DFT results

Calculations on the F-decorated V_O near the interface between amorphous HfO2 and monolayer WS2 (within non-crystalline HfO2, 1.1 Å from interface no. 1) with HSE06+D3(BJ) (remark: one site in one model; the defect moves or rebonds away from this site; a lower structure may be missing; not checked against measurements) yield a ΔE_pass vs. F2 molecules, Fermi level at the monolayer WS2 midgap (exothermic < 0) of -3.90 eV and a passivation reaction energy (negative if exothermic) from HF, releasing 1/2 H2 (Fermi level at mid-gap of monolayer WS2) of -0.99 eV. Calculations on an O vacancy plus F close to the interface between orthorhombic-phase Hf0.5Zr0.5O2(100) and amorphous SiO2 (d = 1.8 Å from interface 2, in the o-Hf0.5Zr0.5O2 region) with HISS (remark: one site in one model; not checked against measurements) yield a passivation reaction energy (negative if exothermic) exchanging atoms with F2 molecules, Fermi level at mid-gap of orthorhombic Hf0.5Zr0.5O2 of -5.11 eV and a passivation reaction energy (negative if exothermic) from HF, releasing 1/2 H2 (Fermi level at mid-gap of orthorhombic Hf0.5Zr0.5O2) of -2.07 eV. With HSE, we obtain for the Ge dangling bond backed by Si_2Ge, with added F, in the interface region of SiO2 on a strain-relaxed Si0.75Ge0.25(001) substrate (distance from interface 1 into the Si0.75Ge0.25: 0.9 Å) (remark: one site in one model; the site was built around H, so may be tight; a lower structure may be missing; not checked against measurements) a reaction energy ΔE of passivation by atom exchange with F2 molecules, for a Fermi level in the middle of the Si0.75Ge0.25 band gap (ΔE < 0 if exothermic) of -4.04 eV and a passivation energy ΔE_pass with HF as precursor and 1/2 H2 as by-product (negative = exothermic), EF at midgap of Si0.75Ge0.25 of -1.14 eV. With r²SCAN, we obtain for V_O + F near the interface of a-ZrO2 on a-SiO2 (within non-crystalline ZrO2, 1.2 Å from interface no. 1) (remark: one site in one model; the defect moves or rebonds away from this site; a lower structure may be missing; includes a wider rearrangement of the stack; its depth differs with its charge; not checked against measurements) a DFT reaction energy of passivation against F2 molecules, EF at mid-gap in amorphous ZrO2 (negative values exothermic) of -4.17 eV and a reaction energy of passivation by HF with release of 1/2 H2, Fermi level at midgap of amorphous ZrO2 (negative = exothermic) of -1.35 eV. Calculations on the fluorine–oxygen-vacancy complex in the vicinity of the Ge(001)–GeO2 interface (within non-crystalline GeO2, 0.4 Å from interface no. 1) with HISS (remark: one site in one model; not checked against measurements) yield a ΔE_rxn for passivation (ref. molecular F2, EF at Ge midgap, neg. = exothermic) of -3.80 eV and an E(products) − E(reactants) for passivation by HF yielding 1/2 H2, with εF at germanium midgap of -0.76 eV. Calculations on (C_O + F) near the a-SiO2/a-InGaZnO4 interface (model 2) (within non-crystalline InGaZnO4, 1.9 Å from interface no. 1) with HISS (remark: one site in one model; includes a wider rearrangement of the stack; an unsure charge correction; its depth differs with its charge; not checked against measurements) yield a DFT reaction energy of passivation against F2 molecules, EF at mid-gap in amorphous InGaZnO4 (negative values exothermic) of -2.58 eV and a reaction energy of passivation by HF with release of 1/2 H2, Fermi level at midgap of amorphous InGaZnO4 (negative = exothermic) of 0.46 eV. Calculations on an N dangling bond back-bonded to two Si with F added, near the interface of Si3N4 with the polar faces of Al0.25Ga0.75N (depth 4.6 Å in a-Si3N4 from interface 2 with the N face (000-1) of Al0.25Ga0.75N) with r²SCAN (remark: one site in one model; the site was built around H, so may be tight; a lower structure may be missing; the passivant doesn't stay bonded at the defect; the defect moves or rebonds away from this site; not checked against measurements) yield a reaction energy ΔE of passivation by atom exchange with F2 molecules, for a Fermi level in the middle of the Al0.25Ga0.75N band gap (ΔE < 0 if exothermic) of -1.46 eV and a passivation energy ΔE_pass with HF as precursor and 1/2 H2 as by-product (negative = exothermic), EF at midgap of Al0.25Ga0.75N of 1.36 eV.